First-principles data

- amine-functionalized monoclinic HfO2(001) (3.8 bridging NH2 per nm², 3.8 bridging OH per nm²), band of the bend of OH bonded to two Hf (the lower in wavenumber of 2 such; one mode per cell) at the reacting site before the step N-H* + SiMe3(NMe2) → N-SiMe3* + HNMe2, supercell cross-section 1.1 nm²: PBEsol (remark: not checked against measurements; rough, from few k-points) infrared intensity (per cell, summed over both in-plane directions) 83 km/mol
- InAl3P4 (P-43m), Li incorporated on the In sublattice, ordered phase of the alloy: r2SCAN (remark: this charge state isn't settled) distance from the Li atom to its nearest neighbour, P (charge 0) 2.39 Å, displacement of the Li atom from the lattice site (charge 0) 0.06 Å
- diamond-cubic germanium, Si–F defect pair (Si_Ge–F_i), at the measured lattice, charge -1, C3v symmetry, atom: the defect's Si, with 1 F and 4 Ge as neighbours: r2SCAN (remark: the cell may be too small; may depend on the cell's size and k-points) single-atom (Einstein) wavenumber (stiffest axis, with all other atoms held) 373 cm-1, single-atom (Einstein) wavenumber (middle axis, with all other atoms held) 373 cm-1, single-atom (Einstein) wavenumber (softest axis, with all other atoms held) 331 cm-1
- initially bare Al(100), then modified (added Cl: 6.3 per nm²), recoil ejection of AlCl from the surface, kick along the outward normal to the group fragment of 1 Al and 1 Cl as a whole with ligands that it shared with its neighbours, which has 7 Al-Al and 1 Cl-Al bonds to the surface and whose Al lies 5.03 Å below the highest atom, 1.27 nm² cell at 0 K: r2SCAN+rVV10 on r2SCAN geometries (remark: the same calculation in r2SCAN missed its lab check on differences between elements' cohesive energies) frozen-atom removal energy (to take neutral fragment of 1 Al and 1 Cl far away with every atom frozen) 4.40 eV
- Cu_Ga with added H near the a-HfO2/a-InGaZnO4 interface, 3.1 Å into the a-InGaZnO4 from interface 1: HISS (remark: one site in one model; shallow levels aren't counted) stable charge with the Fermi level at the VBM of amorphous InGaZnO4 1 e, stable charge with the Fermi level at the CBM of amorphous InGaZnO4 0.00 e
- amorphous ternary oxide containing indium and zinc in a mole ratio of 1 to 3, hydroxyl's O at interstitial H (charge +1): r2SCAN (remark: such values missed their lab check; a learned potential made the glass; some sites include a lasting rearrangement of the glass) size of the quadrupole coupling C_Q of ¹⁷O (mean over the 8 sites where it's bonded to 1 In and 2 Zn) 5.03 MHz, size of the quadrupole coupling C_Q of ¹⁷O (mean over the 12 sites where it's bonded to 3 Zn) 4.61 MHz
- InSb(110) clean surface, reaction Sb(CH3)3(g) → Sb(CH3)2* + CH3* (dissociative adsorption; Sb(CH3)2 goes to the Sb atom and CH3 to the In atom) at two bonded surface atoms (bare In and bare Sb), periodic surface cell, 1.80 nm²: RPBE//r2SCAN+rVV10 (remark: r2SCAN+rVV10 missed its lab check on barriers) activation barrier (from the adsorbed state) 1.85 eV, transition-state energy (relative to the separated reactants) 1.73 eV, reverse barrier 1.56 eV
- near-interface Al_Zr in an a-ZrO2/a-Al2O3 stack, 2.7 Å deep in the a-ZrO2 layer measured from interface 1, bonded to 8 O: HSE06 (remark: one site in one model; this method missed its lab check) isotropic O-17 hyperfine coupling of the atom with the most spin (charge state 0) -50.5 MHz
- non-crystalline Ta3N5, reaction Ta-N + CH3OH → Ta-OCH3 + H-N of one molecule with one Ta-N bond, at one 1.91 Å Ta–N bond chosen for a low-energy product, with the attacked Ta bonded to 6 N and the leaving N bonded to 3 Ta at 95° and 112° to the bond, in the product: r2SCAN+rVV10 (remark: a learned potential made the glass; other bonds change too; the molecule falls apart with no barrier; the attacked bond doesn't fully break) Bader charge of the attacked Ta 2.59 e, Bader charge of the leaving N -1.51 e, Bader charge of the molecule's O -1.23 e, Bader charge of the transferred H 0.46 e
- amorphous InGaZnO_x (In/Ga/Zn molar ratio 2/1/3), O atom (neighbours Zn at 1.95 Å (which has 4 O), Zn at 2.02 Å (5 O), Zn at 2.11 Å (5 O), In at 2.19 Å (5 O)), sample 2, generated by quenching, no defect introduced, smeared by 1 eV, energy axis anchored to the peak position measured for ZnO: LAK with a full core hole on r2SCAN geometries (remark: such values missed their lab check; a learned potential made the glass) onset of the O K-edge absorption (where the cross-section reaches 0.25 Mb) 531.88 eV, centroid of the O K-edge absorption (over 528 to 548 eV) 538.55 eV, peak energy of the O K-edge absorption (1st of 2 peaks) 534.6 eV, peak energy of the O K-edge absorption (2nd of 2 peaks) 546.8 eV
- elemental silicon (Fd-3m), Mg_Si at the perfect screw dislocation, Burgers vector 1/2⟨110⟩, line along ⟨110⟩, core structure: glide set, reconstructed with a double period, one defect per 15.4 Å of line: dielectric-dependent r2SCAN hybrid on r2SCAN geometries (remark: the same calculation in r2SCAN missed its lab check) binding energy to the dislocation (positive if they attract, Fermi level at mid-gap, charge 0 at the core and -1 in the bulk) 1.30 eV
- amorphous ternary oxide containing gallium and zinc in a mole ratio of 5 to 1, O atom (bonded to 3 Ga at 1.84 to 1.99 Å) (the higher in coupling of 2 such), defect-free quenched configuration #5: LAK on r2SCAN geometries (remark: such values missed their lab check; a learned potential made the glass; the sign means little, as η is near 1) quadrupole coupling C_Q of ¹⁷O 3.94 MHz
- amorphous In-Ga-Zn oxide (In:Ga:Zn = 1:3:2), Zn atom (bonded to 4 O; to 5 O without the defect; 3.16 Å from the defect) at an O vacancy with one H 2.5 Å away (charge -1; as H on metal; the missing O was bonded to 2 In, 1 Ga and 1 Zn; the metals nearest to the vacant site are In at 1.8 Å, In at 1.9 Å, Ga at 2.3 Å, Zn at 2.5 Å and Zn at 3.7 Å): LAK on r2SCAN geometries (remark: such values missed their lab check; a learned potential made the glass; metals trap two of the electrons, and in HSE06 such forms are almost never as stable as charge +1; the sign means little, as η is near 1) quadrupole coupling C_Q of ⁶⁷Zn -21.8 MHz
- copper (Fm-3m), substitutional-interstitial Ir-H pair (Ir on the Cu site), supercell size: 108 sites: r2SCAN (remark: not checked against measurements) binding energy (of the most stable configuration found, positive if they attract) 0.140 eV
- initially bare tetragonal SrTiO3(001), SrO-ended, after adsorbing 0.8 HBr per nm², 1.21 nm² cell: r2SCAN+rVV10 (remark: from a provisional projection) mean H-O ICOHP (added H bonded to 1 O) -9.37 eV, mean H-O bond order ICOBI (added H bonded to 1 O) 0.74
- the reaction Si3H8* → SiH3SiH2* + SiH3* on Si-terminated TaSi2(10-12) precovered with 7.9 Br per nm², 1.53 nm² cell: harmonic transition-state theory on r2SCAN+rVV10//rev-vdW-DF2 (remark: the same calculation in rev-vdW-DF2 missed its lab check on clean surfaces' barriers; the surface itself rearranges; an adsorbed state may be short-lived; the layer has a lower arrangement that the search missed; the layer rearranges into a higher form than its reference, and a lower one may exist; may include a further rebuilding of the surface; only an estimate, as no saddle converged) log10 of the backward rate constant in s⁻¹ (300 °C, per site at unit coverages) 1.7
- boron monoarsenide (F-43m), Ga substituting for B at the (111) coherent twin boundary, rotational twin, 0 charge state, energy at its bulk site set to zero: PBEsol on rescaled r2SCAN geometries (VASP) (remark: not checked against measurements) site energy (1.1 Å from the fault's middle towards the anion face, in hexagonal stacking) -0.091 eV, site energy (1.7 Å from the fault's middle towards the cation face, in cubic stacking) -0.050 eV
- amorphous Ga2O3 (a-Ga2O3), O atom (neighbours Ga at 1.90 Å (which has 4 O), Ga at 1.94 Å (4 O), Ga at 1.98 Å (5 O); 1.47 Å from the defect) at an O vacancy (charge +2; the missing O was bonded to 4 Ga; nearest metals Ga at 2.1 Å, Ga at 2.1 Å, Ga at 2.3 Å, Ga at 2.4 Å and Ga at 3.1 Å), broadened by 1 eV, energy scale aligned to the experimental peak of ZnO: r2SCAN with a full core hole (remark: such values missed their lab check; a learned potential made the glass) onset of the O K-edge absorption (where the cross-section reaches 0.25 Mb) 532.68 eV, centroid of the O K-edge absorption (over 528 to 548 eV) 538.76 eV, peak energy of the O K-edge absorption (1st of 3 peaks) 534.0 eV, peak energy of the O K-edge absorption (2nd of 3 peaks) 536.7 eV, peak energy of the O K-edge absorption (3rd of 3 peaks) 543.0 eV
- amorphous In-Ga-Zn oxide (In:Ga:Zn = 10:1:1), O atom (of a hydroxyl; neighbours In at 2.16 Å (which has 5 O), In at 2.29 Å (6 O), In at 2.46 Å (6 O); H at 0.972 Å; 0.97 Å from the defect) at interstitial H (charge +1; as a hydroxyl; nearest metals In at 2.7 Å, In at 2.7 Å, In at 2.7 Å, In at 3.2 Å and In at 3.2 Å): LAK with a full core hole on r2SCAN geometries (remark: such values missed their lab check; a learned potential made the glass; the structure isn't a minimum in HSE06) shift of the onset of the O K-edge absorption (relative to the same atom without the defect) 2.37 eV, shift of the centroid of the O K-edge absorption (relative to the same atom without the defect) 0.78 eV
- reaction Hf(N(CH3)2)4(NH2)* → Hf(N(CH3)2)3(NH2)* + N(CH3)2* on Hf/N-terminated HfN(100): harmonic transition-state theory on r2SCAN+rVV10//rev-vdW-DF2 (remark: the same calculation in rev-vdW-DF2 missed its lab check on barriers) log10 of the forward rate constant in s⁻¹ (200 °C) 6.2, log10 of the forward rate constant in s⁻¹ (300 °C) 7.5, log10 of the forward rate constant in s⁻¹ (400 °C) 8.3, log10 of the backward rate constant in s⁻¹ (300 °C, per site at unit coverages) 1.2
- one Pb atom on free-standing pristine monolayer 1H-MoSe2: rev-vdW-DF2 on r2SCAN+rVV10 geometries (remark: not checked against measurements; assumes that the spin changes freely) barrier to pass through the sheet from where it lands 5.38 eV
- amorphous ternary oxide containing gallium and zinc in a mole ratio of 1 to 5, Zn atom (neighbours O at 1.90, 1.97 and 2.06 Å; H at 1.63 Å; nearest metal Zn at 2.83 Å; 1.63 Å from the defect) at an O vacancy holding one H (charge +1; as H on metal; the missing O was bonded to 1 Ga and 2 Zn; nearest metals Zn at 1.7 Å, Zn at 1.9 Å, Ga at 2.4 Å, Zn at 2.8 Å and Zn at 2.8 Å): LAK on r2SCAN geometries (remark: such values missed their lab check; a learned potential made the glass) quadrupole coupling C_Q of ⁶⁷Zn 24.1 MHz, field-gradient asymmetry η 0.16
- α-cristobalite SiO2(101) with 4.9 single silanols per nm², reaction O-Y(C5H5)2* + H2O → O-Y(C5H5)(OH)* + CpH (co-reactant's ligand exchange; following O-H* + YCp3 → O-Y(C5H5)2* + CpH; the grafted Y is bonded to one O and one OH of the surface), 1.63 nm² cell: r2SCAN+rVV10 Y-O distance at the transition state (a bond that the reaction forms) 2.21 Å, H-O distance at the transition state (a bond that the reaction forms) 1.43 Å, H-C distance at the transition state (a bond that the reaction forms) 1.26 Å, O-H distance at the transition state (a bond that the reaction breaks, shorter of two) 1.05 Å, O-H distance at the transition state (a bond that the reaction breaks, longer of two) 1.42 Å, Y-C distance at the transition state (a bond that the reaction breaks, shortest of 5) 2.73 Å
- isolated Fe adatom on Pt(100): r2SCAN+rVV10 distance to the nearest Pt atom (at its lowest site) 2.44 Å, height above the clean surface's outermost atom (at its lowest site) 1.45 Å, Bader charge (at its lowest site) 0.86 e, magnitude of its Hirshfeld spin moment (at its lowest site) 3.69 μB